## In$_2$Ga$_5$P$_2$As$_5$ (P1), germanium atom occupying an indium lattice site (next to 4 As), 1 in every 4 substituted
r²SCAN results
lattice parameter along the a axis: 4.042 Å
b-axis lattice constant: 7.026 Å
c-axis lattice parameter: 12.15 Å
mean dopant–neighbour distance over the 4 closest atoms: 2.520 Å
change in cell volume per atom: -0.230 %

## YScO$_3$ (Imma), hafnium atom occupying an yttrium lattice site, 1 in every 6 substituted
r²SCAN results
lattice parameter along the a axis: 5.627 Å
b-axis lattice constant: 8.102 Å
c-axis lattice parameter: 5.477 Å
mean dopant–neighbour distance over the 5 closest atoms: 2.094 Å
change in cell volume per atom: -0.183 %

## CaMgCu (Pbcm), Al substituting for Mg, 1 in 8
r²SCAN results
lattice parameter along the a axis: 5.775 Å
b-axis lattice constant: 7.877 Å
c-axis lattice parameter: 5.963 Å
mean dopant–neighbour distance over the 6 closest atoms: 2.687 Å
change in cell volume per atom: -1.583 %

## Hf$_2$Ta$_2$WC$_5$ (R$\bar{3}$m)
r²SCAN results
lattice parameter along the a axis: 3.193 Å
c-axis lattice parameter: 38.90 Å

## Na$_2$ZnSi$_2$O$_6$ (Fdd2), sulfur atom occupying an oxygen lattice site (site 2 of 3), 1 in every 24 substituted
r²SCAN results
lattice parameter along the a axis: 7.161 Å
b-axis lattice constant: 21.67 Å
c-axis lattice parameter: 7.487 Å
d$_{avg}$ (doped site to nearest atom): 2.062 Å
change in cell volume per atom: 3.334 %

## Ti$_6$PtGe$_2$ (P$\bar{6}$2m)
r²SCAN results
lattice parameter along the a axis: 7.197 Å
c-axis lattice parameter: 3.292 Å

## Sr$_2$AgCu$_3$P$_4$ (C222)
r²SCAN results
lattice parameter along the a axis: 5.958 Å
b-axis lattice constant: 5.984 Å
c-axis lattice parameter: 9.894 Å

## Sr2Pt3NiAl4 (P-4m2)
r²SCAN results
lattice parameter along the a axis: 4.360 Å
c-axis lattice parameter: 10.16 Å

## MoPtPdNi (P4mm), iron atom occupying a platinum lattice site, 1 in every 8 substituted
PBEsol results
lattice parameter along the a axis: 2.696 Å
c-axis lattice parameter: 7.510 Å
mean dopant–neighbour distance over the 12 closest atoms: 2.720 Å
change in cell volume per atom: -0.680 %

## RbH$_2$OF (Pnma)
r²SCAN results
lattice parameter along the a axis: 7.989 Å
b-axis lattice constant: 4.172 Å
c-axis lattice parameter: 8.289 Å

## MoCoGa (F$\bar{4}$3m), nickel atom occupying a cobalt lattice site, 1 in every 8 substituted
r²SCAN results
lattice parameter along the a axis: 5.587 Å
mean dopant–neighbour distance over the 8 closest atoms: 2.435 Å
change in cell volume per atom: 0.267 %

## ferroelectric LiTaO$_3$ (R3c), arsenic atom occupying a lithium lattice site, 1 in every 8 substituted
r²SCAN results
lattice parameter along the a axis: 5.234 Å
c-axis lattice parameter: 13.63 Å
change in cell volume per atom: 2.562 %

## RaMg$_2$S$_3$ (Immm), chlorine atom occupying a sulfur lattice site (6-fold site), 1 in every 27 substituted
r²SCAN results
lattice parameter along the a axis: 4.197 Å
b-axis lattice constant: 5.253 Å
c-axis lattice parameter: 13.01 Å
mean dopant–neighbour distance over the 2 closest atoms: 2.616 Å
change in cell volume per atom: -0.098 %

## Ni$_2$H (P$\bar{3}$m1)
r²SCAN results
lattice parameter along the a axis: 2.517 Å
c-axis lattice parameter: 4.189 Å
theoretical density: 8.555 g/cc
mean nearest-neighbor separation: 1.815 Å
minimum atomic pair distance r$_{min}$: 1.815 Å

## Ti6Pt7Al16 (Fm-3m), Ag substituting for Pt (site 1 of 2), 1 in 7
r²SCAN results
lattice parameter along the a axis: 12.19 Å
mean dopant–neighbour distance over the 8 closest atoms: 2.577 Å
change in cell volume per atom: 0.775 %

## SrBeSbH (P3m1), Bi substituting for Sb, 1 in 9
r²SCAN results
lattice parameter along the a axis: 4.247 Å
c-axis lattice parameter: 4.938 Å
mean dopant–neighbour distance over the 3 closest atoms: 2.580 Å
change in cell volume per atom: 0.594 %